First-principles data

Zr5Ru6Al (space group Immm), neutral Ru-on-Zr antisite (site 3 of 3), 24-atom cell; MS0; mean density of states in a window of roughly ±0.4 eV centred on E_F 0.394 states/eV per atom
hafnium titanium palladium arsenide (Hf2TiPd4As4) (space group Pm), Te atom occupying an As lattice site (next to 2 Hf, 4 Pd and 1 Ti), 1 in every 16 substituted; PET-OMAD-S+D3(BJ) (machine-learned potential); substitution energy 0.40 eV
ordered In0.125Ga0.875P (space group R3m); HSE06; computed largest eigenvalue gap in the neighborhood of the Fermi level 1.977 eV; computed E_LUMO − E_HOMO 1.977 eV
Mg3Ga intermetallic (space group R-3m); r2SCAN; unit-cell edge length a 6.100 angstrom; cell parameter along the c axis 29.84 angstrom
Ir3Ni7 (space group C2/m), (100) surface, 12.6 Å film; PBEsol; surface energy 3.10 J/m^2
magnesium cadmium mercury selenide (Mg2CdHgSe4) (space group P3m1), (11-20) surface, 8.6 Å thick film; r2SCAN+SOC (remark: doubtful: it includes the strain energy of another functional's geometry); surface energy 0.36 J/m^2
ordered Ge0.5Si0.5O2 (space group Pmmm); HSE06; computed bandgap 5.30 eV
BaYBSe4 (space group P2_1/m), Cl atom occupying a Se lattice site (site 1 of 3), 1 in every 16 substituted; mBEEF (remark: doubtful: it includes the strain energy of another functional's geometry); substitution energy -0.38 eV